Calculated properties

Calculations on a free-standing Hf0.5Zr0.5O2 slab (parent phase: monoclinic P21/c, orientation: (-111), cation layers: 5) (alternating Hf and Zr planes, 3 H2O adsorbed per 44 Å² cell on each surface) with r2SCAN on r2SCAN+rVV10 geometries (remark: not checked against measurements; sensitive to the arrangement of H) yield an abs. face-to-face vacuum-level offset of 0.01 eV. With r2SCAN on r2SCAN+rVV10 geometries, we obtain for a slab model of the tetragonal ZrO2 (112) surface (P42/nmc, free-standing, 8 cation layers) (orientation given for a 3.6 × 3.6 × 5.2 Å bulk cell, each surface carrying 1 adsorbed HCl per 37 Å²) (remark: not checked against measurements; it may have no barrier to the lower form; sensitive to the arrangement of H; only metastable) an abs. face-to-face vacuum-level offset of 0.24 eV.